Simulation summary

Ba2SiS4 [Ama2], on the lattice of Sr2SiS4
functional: TM
remark: doubtful
hole mass (harmonic mean over directions): 0.751 m_e

InS (indium(II) sulfide) [P63/mmc], at 4 GPa
functional: r²SCAN+D3(BJ)
hole mass (harmonic mean over directions): 0.327 m_e

Ge4STe3 [R3m]
functional: WC
remark: doubtful: the gap is so narrow that the bands may be inverted
hole mass (harmonic mean over directions): 0.084 m_e

CH4 (methane) [I-43m], at 1.5 GPa
functional: LDA
remark: doubtful: the pseudopotential, basis or grid may have caused an error
hole mass (harmonic mean over directions): 1.227 m_e

Ba2AlNbO6 (barium aluminum niobate) [Fm-3m], +2% biaxial strain in the (111) plane, other dimensions held
functional: LAK
remark: doubtful: the result may have an error that comes from the set-up or the analysis
hole mass (harmonic mean over directions): 1.359 m_e

PbSiO3 (lead(II) metasilicate) [Pmmn], on the lattice of PbCO3
functional: LDA
hole mass (harmonic mean over directions): 1.066 m_e

C5H8BrIN2OTe [P-1]
functional: rVV10
remark: doubtful
hole mass (harmonic mean over directions): 3.439 m_e

As3B5PSb [R3m], +0.5% biaxial strain in the (0001) plane
functional: GFN1-xTB (tight binding)
hole mass (harmonic mean over directions): 0.198 m_e

Ba5O14SrTi4 [Amm2], at 3 GPa
functional: GGA-PBEsol
remark: doubtful
hole mass (harmonic mean over directions): 1.249 m_e

wurtzite cadmium(II) selenide, +2.4% uniaxial strain along [1-100]
functional: mBJ
hole mass (harmonic mean over directions): 0.490 m_e
expt.: unstrained CdSe (P63mc): hole mass = 0.6 m_e

SeSn2Te [Pmn21], +0.8% uniaxial strain along [100]
functional: r²SCAN
hole mass (harmonic mean over directions): 0.193 m_e

CuNiSbS3 [P212121], -0.5% biaxial strain in the (001) plane
functional: r²SCAN
hole mass (harmonic mean over directions): 0.857 m_e
energy relative to the unstrained cell: 0.331 meV/atom
mean in-plane stress, positive in tension: -0.489 GPa

Ga5In3S3Se5 [P3m1], at 2 GPa
functional: r²SCAN+D3(BJ)
hole mass (harmonic mean over directions): 0.314 m_e

As3LiO8 [C2/m], +1.5% biaxial strain in the (001) plane
functional: GGA-PBEsol
remark: doubtful
hole mass (harmonic mean over directions): 2.842 m_e

F4H2K3Lu [C2/m]
functional: r²SCAN+rVV10
hole mass (harmonic mean over directions): 1.681 m_e

Ag2AlCl6Na [R3], +2.4% biaxial strain in the (10-10) plane
functional: AM05
hole mass (harmonic mean over directions): 3.766 m_e